Calculated properties

Formula & Symmetry & Theory & Single-crystal elastic constant C44 [GPa] & Single-crystal elastic constant C55 [GPa] & Single-crystal elastic constant C66 [GPa] & Single-crystal elastic constant C15 [GPa] & Single-crystal elastic constant C25 [GPa] & Single-crystal elastic constant C35 [GPa] \\
\hline
monoclinic Fe$_6$OF$_{11}$ & Cm, #8 & r²SCAN+U & 26.9 & 53.1 & 27.9 & -8.2 & 32.6 & -9.2 \\